We ran PET-MAD-S 1.6 (machine-learned potential) on a sheet of MoWTe4 (+0.75% biaxial strain in its plane) and found that its lowest optical phonon at the zone centre (negative if imaginary) is 66.29 cm⁻¹.
When L12-ordered Fe3Pt is calculated with DFT-PBEsol, the lowest optical phonon at the zone centre (negative if imaginary) is 137.3 cm⁻¹.
When BaSrHf2O6 in Fm-3m is calculated with SevenNet-l3i5 (machine-learned potential), the lowest optical phonon at the zone centre (negative if imaginary) is -107.7 cm⁻¹.
When TiSi2C3 in Cmc21 is calculated with DFT-PBEsol, the lowest optical phonon at the zone centre (negative if imaginary) is 212.2 cm⁻¹.
We ran PET-OMat-S+D3(BJ) (machine-learned potential) on Pd3Nb2Te8 in Pbam and found that its lowest optical phonon at the zone centre (negative if imaginary) is 28.31 cm⁻¹.
When Ga6P2AsSb3 in P3m1 is calculated with PET-MAD-S 1.6 (machine-learned potential), the lowest optical phonon at the zone centre (negative if imaginary) is 35.15 cm⁻¹.
When SnSi4C5 in I-4m2 ([100], [001] shear strain component = +3.6%) is calculated with DFT-PBE, the lowest optical phonon at the zone centre (negative if imaginary) is 138.8 cm⁻¹.
We ran SevenNet-l3i5 (machine-learned potential) on InBN2 in P3m1 and found that its lowest optical phonon at the zone centre (negative if imaginary) is 174.7 cm⁻¹.
We ran rev-vdW-DF2 on 2H-MoTe2 in P63/mmc (at 1 gigapascals) and found that its lowest optical phonon at the zone centre (negative if imaginary) is 28.19 cm⁻¹.
When a sheet of CoCl2 (+0.75% uniaxial strain along a shortest lattice vector) is calculated with PW91, the lowest optical phonon at the zone centre (negative if imaginary) is 152.5 cm⁻¹.
When HfTi2N3 in P-3m1 is calculated with MACE-MPA-0 (machine-learned potential), the lowest optical phonon at the zone centre (negative if imaginary) is 117.5 cm⁻¹.
We ran SevenNet-l3i5 (machine-learned potential) on PbSiGe2 in P-4m2 and found that its lowest optical phonon at the zone centre (negative if imaginary) is 75.40 cm⁻¹.
When TiNbO4 in Cmmm is calculated with PW91, the lowest optical phonon at the zone centre (negative if imaginary) is 116.0 cm⁻¹.
When rutile SnO2 in P42/mnm is calculated with DFT-PBEsol, the lowest optical phonon at the zone centre (negative if imaginary) is 55.06 cm⁻¹.
We ran DFT-PBE on PbSrTi2O6 in P4mm and found that its lowest optical phonon at the zone centre (negative if imaginary) is -48.79 cm⁻¹, its mean electronic relative permittivity is 6.541, its long-wavelength refractive index (mean over directions) is 2.558 and its birefringence (extraordinary less ordinary index) is -0.182. Measurements on Pb0.5Sr0.5TiO3 (alloy) find a refractive index of 2.27 (film, at 532 nm).
We ran DFT-PBE on MgAgP in Pnma and found that its lowest optical phonon at the zone centre (negative if imaginary) is -27.55 cm⁻¹.